DFT results

Q: What does PW6B95-D3(BJ)//ωB97X-D3(BJ) give for the vapor-phase ligand metathesis of W(CH$_3$)$_3$Br$_2$ with Al(CH$_3$)$_3$ giving W(CH$_3$)$_4$Br and Al(CH$_3$)$_2$Br (remark: not checked against measurements; strong spin-orbit coupling is left out)?
A: The enthalpy change from reactants to products at 298 K is -3.7 kJ/mol.

Q: What does ωB97X-D3(BJ) give for the transition state of the gas-phase oxygen transfer MoBr4 + N2O → MoOBr4 + N2 (singlet path) (remark: spin-contaminated)?
A: The magnitude of ν$_{imag}$ is 1158 cm^-1, the length of the additional Mo-N bond between the two reactants is 3.01 angstrom, the order of the additional molybdenum-nitrogen bond between the two reacting species from Mayer analysis is 0.12, the Hirshfeld partial charge summed over the first reactant's atoms is -0.04 e and the magnitude of the net spin population on the first reactant's atoms is 0.01.